gaseous Ru(C5H6ClO2)3 (C5H6ClO2 has SMILES CC(=O)C(Cl)=C(C)[O-]), from the crystal with space group C2/c, 2 formula units per primitive cell, hypothetical packing copied from the Fe analogue
functional: r²SCAN on an unrelaxed geometry taken from a crystal
energy of the S = 3/2 state relative to the S = 1/2 state: 183 kJ/mol